Calculated properties

formula; symmetry; functional; result
LaIn₂Bi₂; Cmcm, orthorhombic; r2SCAN+rVV10; density of states at the Fermi energy including spin-orbit interaction 0.46 per eV per atom
SrPt3Sn2; P6/mmm; DFT-r2SCAN; density of states at the Fermi energy including spin-orbit interaction 0.76 per eV per atom
GdIr₄B₄; P4₂/n, tetragonal; DFT-r2SCAN; density of states at the Fermi energy including spin-orbit interaction 0.23 per eV per atom
PtZn₂Al; Pmmn, orthorhombic; DFT-r2SCAN; "density of states at the Fermi energy including spin-orbit interaction 0.25 per eV per atom; atomization energy per atom with SOC 3.42 eV atom⁻¹"
Y8IrZn2; C2/m; DFT-r2SCAN; "density of states at the Fermi energy including spin-orbit interaction 0.54 per eV per atom; atomization energy per atom with SOC 4.13 eV atom⁻¹"
TaFePd14; P4/mmm; DFT-r2SCAN; density of states at the Fermi energy including spin-orbit interaction 0.83 per eV per atom
Nb₄WSe₁₀; R3m, rhombohedral; r2SCAN+rVV10; density of states at the Fermi energy including spin-orbit interaction 0.33 per eV per atom
Ta₂Nb₄Au₃C₃; C2/c, monoclinic; DFT-r2SCAN; density of states at the Fermi energy including spin-orbit interaction 0.51 per eV per atom
LaTi₂Ir₂; I4/mmm, tetragonal; DFT-r2SCAN; "density of states at the Fermi energy including spin-orbit interaction 1.13 per eV per atom; atomization energy per atom with SOC 6.06 eV atom⁻¹"
La2PtTe; P63/mmc; r2SCAN+rVV10; density of states at the Fermi energy including spin-orbit interaction 0.29 per eV per atom
Mg₂Pd₂Sn; Immm, orthorhombic; DFT-r2SCAN; density of states at the Fermi energy including spin-orbit interaction 0.37 per eV per atom
VCu₄Au₅; P4/mmm, tetragonal; DFT-r2SCAN; density of states at the Fermi energy including spin-orbit interaction 0.39 per eV per atom
Au₆In₂Sn; C2/m, monoclinic; DFT-r2SCAN; density of states at the Fermi energy including spin-orbit interaction 0.30 per eV per atom
WRh2Ir; Amm2; DFT-r2SCAN; "density of states at the Fermi energy including spin-orbit interaction 0.70 per eV per atom; atomization energy per atom with SOC 6.44 eV atom⁻¹"
YPd₁₅Sb₄; P4/mmm, tetragonal; DFT-r2SCAN; density of states at the Fermi energy including spin-orbit interaction 0.52 per eV per atom
Sr₂Rh₂Sb; C2/c, monoclinic; DFT-r2SCAN; density of states at the Fermi energy including spin-orbit interaction 0.20 per eV per atom
CaNi₂Sb₂; P4/nmm, tetragonal; DFT-r2SCAN; density of states at the Fermi energy including spin-orbit interaction 0.55 per eV per atom
TaNb₂C₂; Immm, orthorhombic; DFT-r2SCAN; "density of states at the Fermi energy including spin-orbit interaction 0.34 per eV per atom; atomization energy per atom with SOC 7.73 eV atom⁻¹"
Sc₄Ir₃Ag; R3̄m, rhombohedral; DFT-r2SCAN; density of states at the Fermi energy including spin-orbit interaction 0.55 per eV per atom
Nb6RuIr; Pm-3; DFT-r2SCAN; "density of states at the Fermi energy including spin-orbit interaction 0.52 per eV per atom; atomization energy per atom with SOC 6.70 eV atom⁻¹"
Pt₆CuGa₂; P4₂/mnm, tetragonal; DFT-r2SCAN; density of states at the Fermi energy including spin-orbit interaction 0.61 per eV per atom
La2CuAu; Pmn21; DFT-r2SCAN; density of states at the Fermi energy including spin-orbit interaction 0.54 per eV per atom
Y8Te3Se3S; R-3m; r2SCAN+rVV10; density of states at the Fermi energy including spin-orbit interaction 0.33 per eV per atom
Zr2RhIr; Pm; DFT-r2SCAN; "density of states at the Fermi energy including spin-orbit interaction 0.61 per eV per atom; atomization energy per atom with SOC 6.60 eV atom⁻¹"
Mn2I3Br3; Pm; r2SCAN+U+rVV10; density of states at the Fermi energy including spin-orbit interaction 0.39 per eV per atom
PdAsTe; P2₁3, cubic; DFT-r2SCAN; density of states at the Fermi energy including spin-orbit interaction 0.51 per eV per atom
Na₂NiIO₆; C2/m, monoclinic; DFT-r2SCAN; density of states at the Fermi energy including spin-orbit interaction 0.48 per eV per atom
ZrNb₃Ir₆; P2₁/m, monoclinic; DFT-r2SCAN; "density of states at the Fermi energy including spin-orbit interaction 0.57 per eV per atom; atomization energy per atom with SOC 6.95 eV atom⁻¹"
Pt₅ZnAl₂; Cmmm, orthorhombic; DFT-r2SCAN; "density of states at the Fermi energy including spin-orbit interaction 0.16 per eV per atom; atomization energy per atom with SOC 5.10 eV atom⁻¹"
Eu6ReO12; R-3; DFT-r2SCAN; density of states at the Fermi energy including spin-orbit interaction 0.63 per eV per atom
Hf₂TaSi₂; P4/mbm, tetragonal; DFT-r2SCAN; "density of states at the Fermi energy including spin-orbit interaction 0.33 per eV per atom; atomization energy per atom with SOC 6.62 eV atom⁻¹"
V₂W₃Ru; I4₁/amd, tetragonal; DFT-r2SCAN; "density of states at the Fermi energy including spin-orbit interaction 0.62 per eV per atom; atomization energy per atom with SOC 6.45 eV atom⁻¹"